DFT results

At the GGA-PBEsol level, Ru2TaV (P4/mmm, No. 123) shows a ΔHf of -0.26 eV/atom.
According to DFT-LDA, GePt2Si(0 1 0) surface (Pmc21, No. 26) (11.9 Å thin film) has a vacuum work function of 4.93 eV.